Computed values

low-density a-InGaZnO4 (ρ = 5.24 g/cm³), Zn atom (bonded to 4 O; 3.62 Å from the defect) at an O vacancy holding one H (charge +1; as H on metal; the missing O was bonded to 2 In and 1 Zn; nearest metals In at 2.0 Å, In at 2.1 Å, Zn at 2.2 Å, Zn at 3.1 Å and Ga at 3.2 Å) | LAK on r2SCAN geometries (remark: such values missed their lab check; a learned potential made the glass) | quadrupole coupling C_Q of ⁶⁷Zn 24.9 MHz
amorphous In-Ga-Zn-O (In:Ga:Zn = 1:1:2), Zn atom (with a share of the trapped electrons; neighbours O at 1.94, 1.99 and 1.99 Å; nearest metal In at 2.53 Å; 4.38 Å from the defect) at interstitial H (charge -1; as a hydroxyl; nearest metals Zn at 2.6 Å, Zn at 2.6 Å, Ga at 2.6 Å, Ga at 2.6 Å and In at 2.9 Å) | r2SCAN (remark: such values missed their lab check; a learned potential made the glass; metals trap two of the electrons, and in HSE06 such forms are almost never as stable as charge +1; includes a lasting rearrangement of the glass) | quadrupole coupling C_Q of ⁶⁷Zn 25.2 MHz | field-gradient asymmetry η 0.53
indium zinc oxide (amorphous, 1 In per 3 Zn), Zn atom (bonded to 4 O; 2.33 Å from the defect) at interstitial H (charge +1; as a hydroxyl; nearest metals Zn at 2.3 Å, In at 2.7 Å, Zn at 2.7 Å, Zn at 2.8 Å and In at 2.8 Å) | LAK on r2SCAN geometries (remark: such values missed their lab check; a learned potential made the glass) | quadrupole coupling C_Q of ⁶⁷Zn 27.8 MHz
amorphous In-Ga-Zn-O (In:Ga:Zn = 3:1:2), Zn atom (bonded to 4 O; to 5 O without the defect; 3.53 Å from the defect) at an O vacancy (charge +2; the missing O was bonded to 2 In and 1 Ga; nearest metals In at 2.2 Å, In at 2.5 Å, Ga at 3.0 Å, Ga at 3.1 Å and In at 3.3 Å) | LAK on r2SCAN geometries (remark: such values missed their lab check; a learned potential made the glass; includes a lasting rearrangement of the glass) | quadrupole coupling C_Q of ⁶⁷Zn -27.8 MHz
amorphous In-Ga-Zn oxide (In:Ga:Zn = 10:1:1), Zn atom (bonded to 4 O at 1.94 to 2.15 Å), defect-free, quenched sample 2 | LAK on r2SCAN geometries (remark: such values missed their lab check; a learned potential made the glass) | quadrupole coupling C_Q of ⁶⁷Zn 38.5 MHz
amorphous In-Ga-Zn oxide (In:Ga:Zn = 1:2:1), Zn atom (bonded to 4 O; 3.98 Å from the defect) at an O vacancy (charge +2; the missing O was bonded to 3 Ga; nearest metals Ga at 2.5 Å, Ga at 2.6 Å, Ga at 2.8 Å, Zn at 3.5 Å and Ga at 3.6 Å) | HSE06 on r2SCAN geometries (remark: such values missed their lab check; a learned potential made the glass; includes a lasting rearrangement of the glass) | quadrupole coupling C_Q of ⁶⁷Zn -18.2 MHz
amorphous In-Ga-Zn-O (In:Ga:Zn = 4:2:3), Zn atom (bonded to 4 O; 3.53 Å from the defect) at an O vacancy holding two H (charge +2; as one H on metal and a hydroxyl; the missing O was bonded to 3 In and 1 Zn; nearest metals In at 2.0 Å, Zn at 2.1 Å, In at 2.3 Å, In at 2.7 Å and Ga at 3.1 Å) | r2SCAN (remark: such values missed their lab check; a learned potential made the glass) | quadrupole coupling C_Q of ⁶⁷Zn 16.3 MHz | field-gradient asymmetry η 0.51
amorphous Ga-Zn oxide (Ga:Zn = 1:5), Zn atom (bonded to 4 O; to 5 O without the defect; 2.76 Å from the defect) at an O vacancy holding one H (charge +1; as H on metal; the missing O was bonded to 4 Zn; nearest metals Zn at 1.7 Å, Zn at 2.1 Å, Zn at 2.8 Å, Zn at 3.2 Å and Zn at 3.6 Å) | LAK on r2SCAN geometries (remark: such values missed their lab check; a learned potential made the glass; includes a lasting rearrangement of the glass) | quadrupole coupling C_Q of ⁶⁷Zn 21.6 MHz
amorphous In-Ga-Zn-O (In:Ga:Zn = 1:1:4), Zn atom (bonded to 4 O; 3.16 Å from the defect) at interstitial H (charge +1; as a hydroxyl; nearest metals Zn at 2.3 Å, Ga at 2.4 Å, Ga at 2.7 Å, Zn at 2.8 Å and Zn at 3.2 Å) | LAK on r2SCAN geometries (remark: such values missed their lab check; a learned potential made the glass; includes a lasting rearrangement of the glass) | quadrupole coupling C_Q of ⁶⁷Zn 23.0 MHz
amorphous In-Ga-Zn-O (In:Ga:Zn = 1:3:6), Zn atom (bonded to 4 O; 3.94 Å from the defect) at an O vacancy holding one H (charge +1; as H on metal; the missing O was bonded to 1 In, 2 Ga and 1 Zn; nearest metals Ga at 1.8 Å, Zn at 1.9 Å, In at 2.6 Å, Ga at 2.9 Å and Ga at 3.3 Å) | HSE06 on r2SCAN geometries (remark: such values missed their lab check; a learned potential made the glass; includes a lasting rearrangement of the glass) | quadrupole coupling C_Q of ⁶⁷Zn -29.5 MHz
amorphous In-Ga-Zn-O (In:Ga:Zn = 2:1:2), Zn atom (bonded to 5 O; 3.66 Å from the defect) at an O vacancy holding two H (charge 0; as two H on metals; the missing O was bonded to 2 In, 1 Ga and 1 Zn; nearest metals Zn at 1.9 Å, In at 2.2 Å, Ga at 2.3 Å, In at 2.6 Å and Zn at 3.1 Å) | HSE06 on r2SCAN geometries (remark: such values missed their lab check; a learned potential made the glass; includes a lasting rearrangement of the glass) | quadrupole coupling C_Q of ⁶⁷Zn 20.7 MHz